Simulation summary

Crystal, Symmetry, Method, Result
VAmBaO₄, "I4mm, No. 107", HSE06, calculated direct gap E_g^dir 0.84 eV
CeMg2Si2-type Pd₂BaAs₂, -, r²SCAN, principal EFG component V_zz at the Ba site -4.62 ×10²¹ V/m²; Ba-site field-gradient asymmetry parameter 0.00; unsigned quadrupole coupling constant (QCC) of Ba 26.4 MHz; highest zero-field quadrupole resonance frequency of the Ba nuclei 13.2 MHz; principal EFG component V_zz at the As site 11.9 ×10²¹ V/m²; As-site field-gradient asymmetry parameter 0.00
Pu₃UTl₄Te₈, "R3̄m, No. 166", r2SCAN+rVV10, mean atomic volume 35.6 Å³ per atom
Mo₃NaS₃, "P6₃/m, No. 176", r²SCAN, heat of formation -0.86 eV atom⁻¹
Pt₂Ti, "Cmcm, No. 63", r²SCAN, mean atomic volume 15.4 Å³ per atom
BaNiSi2, Pmmn, r²SCAN, principal EFG component V_zz at the Ba site -7.59 ×10²¹ V/m²; Ba-site field-gradient asymmetry parameter 0.73; unsigned quadrupole coupling constant (QCC) of Ba 43.3 MHz; highest zero-field quadrupole resonance frequency of the Ba nuclei 23.5 MHz; principal EFG component V_zz at the Ni site -1.00 ×10²¹ V/m²; Ni-site field-gradient asymmetry parameter 0.06
C₁₆H₂₀CuMo₆N₆O₂₂, "P1̄, No. 2", r2SCAN+rVV10 shifted to the HSE06 gap, direct optical absorption onset E_onset at 1 μm⁻¹ 4.63 eV; calculated absorption onset energy minus bandgap 0.82 eV; direct optical absorption onset E_onset at 10 μm⁻¹ 5.82 eV; absorption coefficient at 589 nm from direct transitions 0.00 per μm; photovoltaic efficiency limit of a 0.5 μm film from direct optical transitions 0.0 %
AgPt₂Mg₆, "P3̄m1, No. 164", r²SCAN, worst-axis resistivity scaling figure of merit ρ_0 × λ 12.8 ×10⁻¹⁶ Ω m²
Au₂YTe₃, "C2/m, No. 12", r2SCAN+rVV10, principal EFG component V_zz at the Y site -2.56 ×10²¹ V/m²; Y-site field-gradient asymmetry parameter 0.31
NpMn₂Li₃S₆, "C2/m, No. 12", r²SCAN, magnitude of the Mn spin magnetic moment with spin-orbit coupling 4.11 Bohr magnetons; magnitude of the Np spin magnetic moment with spin-orbit coupling 2.79 Bohr magnetons; total spin mag. moment incl. SO coupling 11.87 μB per formula unit
Ge₂TeS, "P2₁/m, No. 11", r²SCAN, elastic stiffness C46 -1.5 GPa
La2AuZn4Si3, P-4m2, r²SCAN, imaginary part of the interband dielectric function at 0.5 eV 43; imaginary part of the interband dielectric function at 0.75 eV 31; imaginary part of the interband dielectric function at 1 eV 33; imaginary part of the interband dielectric function at 1.25 eV 29; imaginary part of the interband dielectric function at 1.5 eV 26; imaginary part of the interband dielectric function at 2 eV 25
C₁₀H₂₃NO₄, "P1̄, No. 2", r2SCAN+rVV10, average Bader charge of C 0.06 e; average Bader charge of H 0.24 e; average Bader charge of O -1.29 e; average Bader charge of N -1.03 e
IrTiScO₆, "P3̄1c, No. 163", r²SCAN, mean atoms-in-molecules (AIM) basin volume for Sc 8.6 Å³; mean atoms-in-molecules (AIM) basin volume for Ti 6.8 Å³; mean atoms-in-molecules (AIM) basin volume for Ir 11.3 Å³; mean atoms-in-molecules (AIM) basin volume for O 12.3 Å³
Al₄Rh₅Fe, "P4/mmm, No. 123", r²SCAN, principal EFG component V_zz at the Fe site 0.25 ×10²¹ V/m²; Fe-site field-gradient asymmetry parameter 0.00
MnZn₄S₅, "P3m1, No. 156", r²SCAN, shear modulus G 30.5 GPa; elastic modulus 80.6 GPa; Poisson's ratio (μ) 0.32; crystal density 3.97 g/cm³; inverse volume compressibility 74.0 GPa; elastic anisotropy index Aᵁ 0.24